Calculated properties

Within r2SCAN+rVV10, a free-standing HfO2 slab (parent phase: polar orthorhombic Pca21, orientation: (101), cation layers: 8) (polar axis: c, supercell: 1×2, negative-to-positive face transfer: 1 O²⁻ per 73 Å²) (remark: not checked against measurements) is found to have a mean bond length in cation layer 1 (counted from the polarization's positive face) of 2.039 Å, a mean bond length in cation layer 2 (counted from the polarization's positive face) of 2.116 Å, a mean bond length in cation layer 3 (counted from the polarization's positive face) of 2.131 Å, a mean bond length in cation layer 4 (counted from the polarization's positive face) of 2.131 Å, a mean bond length in cation layer 5 (counted from the polarization's positive face) of 2.132 Å and a mean bond length in cation layer 6 (counted from the polarization's positive face) of 2.131 Å.
Within r2SCAN+rVV10, an unsupported 6-cation-layer ZrO2 (001) slab cleaved from the antipolar Pbca phase (Miller indices based on a 10.1 × 5.3 × 5.1 Å unit cell, relaxed in-plane lattice constants, areas taken before relaxation, unpassivated) (remark: not checked against measurements) is found to have a mean bond length in cation layer 1 (counted from the surface, mean of both faces) of 2.065 Å, a mean bond length in cation layer 2 (counted from the surface, mean of both faces) of 2.146 Å and a mean bond length in cation layer 3 (counted from the surface, mean of both faces) of 2.148 Å.
Within r2SCAN+rVV10, a free-standing Hf0.5Zr0.5O2 slab (parent phase: polar orthorhombic Pca21, orientation: (010), cation layers: 6) (polar axis [001], Hf planes alternating with Zr planes, O → 2 F substitution at a coverage of 2 per 27 Å² on each surface) (remark: not checked against measurements; it may have no barrier to the lower form; only metastable) is found to have a mean bond length in cation layer 1 (counted from the surface, mean of both faces) of 2.102 Å, a mean bond length in cation layer 2 (counted from the surface, mean of both faces) of 2.135 Å and a mean bond length in cation layer 3 (counted from the surface, mean of both faces) of 2.132 Å.